crystal  space group  system  theory  remark  result
Mo  Im-3m, No. 229  free-standing (110) slab, 0.67 nm thick,, slab of 3 atomic layers, ordered H adlayer (7.1 atoms/nm²) on the top surface, 300 K, transport along [001]  r2SCAN  not checked against measurements  Sharvin conductance per unit width with E_F shifted by -0.2 eV 10.5 G₀/nm; Sharvin conductance per unit width with E_F shifted by -0.1 eV 10.2 G₀/nm; Sharvin conductance per unit width with E_F shifted by +0.1 eV 11.0 G₀/nm; Sharvin conductance per unit width with E_F shifted by +0.2 eV 11.1 G₀/nm
RuSi(110) (CsCl type, Ru/Si-terminated): cyclo[CH(SiCl)CHCHCHCH]* → cyclo[CH(Si)CHCHCHCH]* + Cl*  -  -  RPBE//rev-vdW-DF2  not checked against measurements  ΔE of reaction with adsorbates at infinite separation 1.08 eV
TiCl4 adsorbed on bare zinc-blende ZnS(110)  -  not dissociated, surface concentration 0.82E14 cm-2  ωB97M-V//r²SCAN+rVV10  the same calculation in r2SCAN+rVV10 missed its lab check  adsorption energy, negative when adsorption is favourable -0.78 eV
clean W(110) surface  -  reaction HfCl4 → HfCl3* + Cl* at a full inhibitor layer of methanesulfonic acid (bound by MeSO3H → CH3SO3* + ½ H2; 6.1 per nm²), in-plane cell area 1.48 nm²  optB88-vdW//r²SCAN+rVV10  not checked against measurements; an inhibitor lifts off the surface, over an unknown barrier; from a constrained structure, not a true saddle; includes a rearrangement of the surface; the inhibitors move aside, over an unknown barrier  apparent activation energy relative to the separated reactants -0.62 eV; ΔE‡ (from the adsorbed state) 0.52 eV; change in transition-state energy on inhibition, inhibited minus uninhibited, most favourable site on each surface 1.83 eV
Zn/Ti co-substituted wurtzite GaN with cation-site fractions of 16.7% Zn and 16.7% Ti  -  no applied stress, one SQS realization with cell contents Ga₃₂Zn₈Ti₈N₄₈  r²SCAN+rVV10  not checked against measurements  piezoelectrically stiffened longitudinal sound velocity along the c axis 7.59 km s⁻¹
gas-phase dissociative electron attachment e⁻ + Ru(allyl)(CO) → Ru(CO) + allyl⁻  -  -  r²SCAN-D4//ωB97X-D3(BJ)  not checked against measurements  thermochemical threshold at 0 K 2.45 eV
amorphous In-Zn-O with In:Zn = 1:2  -  O atom (bonded to 1 In and 3 Zn; 2.77 Å from the defect) at an O vacancy holding two H (charge 0; as two H on metals; the missing O was bonded to 2 In and 2 Zn; nearest metals Zn at 1.9 Å, In at 2.1 Å, In at 2.2 Å, Zn at 3.0 Å and Zn at 3.3 Å)  r2SCAN  such values missed their lab check; a learned potential made the glass  NQCC C_Q for ¹⁷O 2.22 MHz; EFG asymmetry parameter η 0.86
(110)Si/SiO₂ structure  -  Si atom (bonded to 3 O at 1.62 to 1.63 Å and 1 Si at 2.55 Å; 1.3 Å from the defect's centre; 5.3 Å into the amorphous SiO2 from the interface) at an O vacancy (charge 0; 5.5 Å into the amorphous SiO2 from the interface) in a stack  HSE06  one small model of the interface  ground-state IAO charge of Si 1.43 e
cleavage of SiClN(CH₃)₂* into N(CH₃)₂* and SiCl* on PtSi(011) terminated by Si (axis convention b < a < c)  -  -  harmonic transition-state theory on optB88-vdW//rev-vdW-DF2  the same calculation in rev-vdW-DF2 missed its lab check on barriers  log₁₀ of the forward rate constant k_f (s⁻¹) at 200 °C 8.2; log₁₀ of the forward rate constant k_f (s⁻¹) at 300 °C 9.1; log₁₀ of the forward rate constant k_f (s⁻¹) at 400 °C 9.7; log10(k_rev/s⁻¹) at 300 °C, per site at unit coverages 6.8
alpha-Al₂O₃  -  C(O), charge +3, spin 1/2, about C1 symmetry, nucleus: Al with 5 O at 1.85 to 1.97 Å and 1 C at 2.18 Å, 2.18 Å from the atom with the most spin  HSE06  the isotropic part lacks core polarization  ²⁷Al isotropic hyperfine coupling constant 13.0 MHz; axial hyperfine coupling constant b of ²⁷Al with A∥ = a + 2b 6.03 MHz
gaseous Fe(CO)4(NCMe)  -  name: (acetonitrile)tetracarbonyliron  r²SCAN-D4//ωB97X-D3(BJ)  not checked against measurements; the double hybrid and the other functionals disagree  vertical ionization energy 7.56 eV; IP_ad 6.95 eV; AEA to a weakly bound anionic complex of fragments 1.88 eV
SnS-type SnSe monolayer  -  relaxed from a polar start  r²SCAN+rVV10  not checked against measurements  length of the shortest Sn–Se bond at the 5-coordinated Sn site 2.69 angstrom; max. Sn-Se distance (Sn CN = 5) 3.35 angstrom
the gas-phase dissociative ionization e⁻ + GeF4(NH3) → GeF4 + NH3⁺ + 2 e⁻  -  -  ωB97M-V//ωB97X-D3(BJ)  not checked against measurements  thermochemical threshold at 0 K 10.84 eV
amorphous In-Ga-Zn oxide (In:Ga:Zn = 3:1:2)  -  O atom (of a hydroxyl; neighbours In at 2.11 Å (which has 5 O), In at 2.14 Å (6 O); H at 0.988 Å; 0.99 Å from the defect) at interstitial H (charge +1; as a hydroxyl; nearest metals In at 2.4 Å, In at 2.6 Å, In at 2.8 Å, In at 2.9 Å and In at 3.4 Å), 1 eV broadening, energy scale calibrated to ZnO's measured peak  r²SCAN with half a core hole  such values missed their lab check; a learned potential made the glass  E_onset (O K-edge, σ = 0.25 Mb) 533.23 eV; absorption-weighted mean photon energy ⟨E⟩ at the O K edge from 528 to 548 eV 539.94 eV; energy of the 1st of 3 peaks in the oxygen K-edge X-ray absorption spectrum 535.1 eV; O K-edge absorption peak energy (2nd of 3 peaks) 539.2 eV; O K-edge photoabsorption peak location (no. 3 of 3) 541.3 eV
AlN(0001), with NH2 on three in four of the top Al atoms and NH3 on the rest  -  -  r²SCAN ΔSCF on r²SCAN+rVV10 geometries  its lab check passed, but had no case like this; the slab has an unscreened polarization field  nitrogen 1s ionisation energy (interior line, approx. 6 Å below the surface, relative to vacuum, calibrated against a single measured line) 400.70 eV
ZnO in the flat-layer P6_3/mmc-type hexagonal structure (planarity imposed), with Li on 8.33% and In on 8.33% of cation sites  -  no applied stress, one SQS realization with cell contents Zn₄₀Li₄In₄O₄₈  PBEsol  the same calculation in HSE06 missed its lab check  calculated band gap (counting any defect levels) 0.58 eV
single Cl-for-O substitution in an amorphous oxide with cation composition In:Ga:Zn = 2:1:1  -  at an O site with original In–O bond lengths of 2.02, 2.06 and 2.12 Å  r2SCAN  a learned potential made the glass; not checked against measurements; one site in one model; the ion has left its site, so it's more like an interstitial near a neutral vacancy; in a larger cell the conduction band may take its electrons  charge-state transition level (-/+) under the CBM -0.54 eV
a free-standing (111) film of 3 cation layers cut from polar orthorhombic (Pca21) Hf0.5Zr0.5O2  -  polar axis c, Hf and Zr in alternate planes, bare  r²SCAN+rVV10  not checked against measurements; the k-mesh can miss a band edge  electron affinity (EA) based on the bulk conduction band edge, on the face with positive polarisation charge 2.38 eV; electron affinity from the bulk CBM at the negative polar surface 3.26 eV
Al(N(CH₃)₂)2* + RhCl₃* → Al(N(CH₃)₂)2Cl* + RhCl₂* on the Al/Rh-terminated RhAl(110) surface  -  -  rev-vdW-DF2  this method missed its lab check; the path may rise further; only an estimate, as no saddle converged  E_a relative to separately adsorbed reactants 0.25 eV
monoclinic HfO₂  P2₁/c, No. 14  V(O), charge -1, spin 1/2, on the O site with 4 Hf at a mean 2.20 Å, about C1 symmetry, nucleus: Hf with 7 O at 2.04 to 2.26 Å, 5.75 Å from the atom with the most spin  PBEsol on HSE06 geometries  hardly checked against measurements for such a metal; the orbital term is left out, and may be large; the isotropic part lacks core polarization  isotropic hyperfine coupling constant of ¹⁷⁷Hf 21.5 MHz; ¹⁷⁷Hf anisotropic hyperfine parameter b (A∥ = a + 2b) -0.65 MHz
alpha-quartz GeO₂  -  V(Ge), minimum-energy configuration at every charge state  HSE06  depends on the cell's size; not checked against measurements  relaxation volume in charge state -2 with the Fermi level at the valence band maximum -35.8 Å³; V_rel (q = -2, E_F = CBM) -53.8 Å³; gradient of formation energy against tensile biaxial strain, (001) plane, charge -2, p-type limit (E_F at VBM) 171 meV/%; lowest slope of formation energy vs. tensile strain among defect orientations, uniaxial stress along [100], charge -2, Fermi level at the valence band maximum -72 meV/%; formation energy change per unit tensile strain under [100] uniaxial stress, highest value over orientations, q = -2, E_F at the valence band maximum 176 meV/%
HfP₂  Pnma, No. 62  -  r²SCAN+rVV10//rev-vdW-DF2  not checked against measurements  free energy of formation from the elements (solid Hf + black phosphorus) at 200 °C, harmonic approximation -1.025 eV atom⁻¹; free energy of formation from the elements (solid Hf + black phosphorus) at 300 °C, harmonic approximation -1.020 eV atom⁻¹; free energy of formation from the elements (solid Hf + black phosphorus) at 400 °C, harmonic approximation -1.016 eV atom⁻¹
gas-phase electron-impact dissociative ionization e + RuF(CO)₄ → Ru(CO)₄⁺ + F + 2e  -  -  ωB97M-V//ωB97X-D3(BJ)  not checked against measurements  thermochemical threshold at 0 K 10.73 eV
CdTi₂  I4/mmm, No. 139  r2SCAN-optimized geometry  LAK + Boltzmann transport with a constant mean free path  the same calculation in r2SCAN missed its lab check  apparent carrier conc. n_Hall at 295 K (from magnitude of avg. R_H) 1.66 ×10²² cm⁻³; Hall mobility per nm of mean free path at 295 K 1.77 cm² V⁻¹ s⁻¹
the gas-phase reaction TiCl3(NEt2) → TiCl2(NEt2) + Cl  -  -  a collision-limit estimate on PBE0-D3(BJ)  not checked against measurements  log10(k∞,max/s⁻¹) at 200 °C -27.0; log10(k∞,max/s⁻¹) at 300 °C -19.3; log10(k∞,max/s⁻¹) at 400 °C -14.0
reaction Al(hfac)(CH3)2* → Al(hfac)(CH3)* + CH3* on Cu(111)  -  hfac: hexafluoroacetylacetonate  harmonic transition-state theory on RPBE//rev-vdW-DF2  -  log10(k_rev/s⁻¹) at 300 °C, per site at unit coverages -0.3; log10 of the reaction probability per gas-surface collision at 300 °C -26.9
formation of the Fe(CO)₄⁺/Cl⁻ ion pair in electron collisions with free FeCl(CO)₄ molecules  -  -  B2GP-PLYP-D3(BJ)//ωB97X-D3(BJ)  not checked against measurements; a ground state's spin is unsure  thermochemical threshold at 0 K 7.19 eV
bare a-InGaZnO₄ surface  -  C atom (bonded to O and 2 C) of intact adsorbed hexafluoroacetylacetone (enol), θ = 0.86 nm⁻²  PBEsol ΔSCF on r²SCAN+rVV10 geometries  not checked against measurements; one small patch, and a learned potential made the glass; at best metastable, as a reacted form is lower; a bond of the surface opens  C 1s ΔBE (ref. C in gas-phase hfacH, bonded to O and 2 C, bonds to non-H atoms 1.23, 1.43 and 1.54 Å) -1.68 eV
Bi ad-cluster of 4 atoms on Si(111) with full H termination, one H to each top Si atom  -  unreacted adsorbed state  rev-vdW-DF2  the same calculation in r2SCAN+rVV10 missed its lab check; the flat form isn't level  energy of the heaped or upright form less the flat-lying form -1.62 eV
AlN with 16.7% cation-site B doping in the layered-hexagonal (h-BN-type) phase, layers held planar  -  on a wurtzite-phase (0001) template at -1% epitaxial strain, single quasirandom Al₄₀B₈N₄₈ supercell  r²SCAN+rVV10  not checked against measurements  unit-cell parameter a 2.988 angstrom; cell parameter c 4.909 angstrom
amorphous In-Ga-Zn oxide (In:Ga:Zn = 2:2:1)  -  O atom (bonded to 2 In, 1 Ga and 1 Zn; 3.00 Å from the defect) at interstitial H (charge +1; as a hydroxyl; nearest metals Ga at 2.3 Å, Zn at 2.6 Å, Ga at 2.9 Å, In at 3.1 Å and Ga at 3.2 Å)  LAK on r²SCAN geometries  such values missed their lab check; a learned potential made the glass; includes a lasting rearrangement of the glass  NQCC C_Q for ¹⁷O -2.35 MHz
amorphous In-Ga-O with In:Ga = 3:1  -  In atom (bonded to 5 O; 3.76 Å from the defect) at an O vacancy (charge 0; the missing O was bonded to 4 In; nearest metals In at 1.9 Å, In at 2.1 Å, In at 2.3 Å, In at 3.0 Å and Ga at 3.2 Å)  LAK on r²SCAN geometries  such values missed their lab check, which had only other elements; a learned potential made the glass; it may ionize in a larger cell  ¹¹⁵In quadrupole coupling C_Q (eQV_zz/h) 248 MHz